Computed values

Crystal; Symmetry; Method; Theoretical energy band gap [eV]
FePt4Ni2Pd; Pm; AM05; 0.00